First-principles data

Q: What does PET-OMAD-S (machine-learned potential) give for Sb2S2Te [I4/mmm]?
A: The energy of formation is -0.04 eV per atom.

Q: What does PET-OMAD-S (machine-learned potential) give for Sc3Cu2Cd [P4/mmm]?
A: The energy of formation is -0.29 eV per atom.

Task: estimate the PBEsol result for Pt3Ag7 [Amm2].
Answer: energy of formation 0.03 eV per atom

Task: estimate the r2SCAN result for brownmillerite Sr2In2O5 [Ima2].
Answer: energy of formation -2.39 eV per atom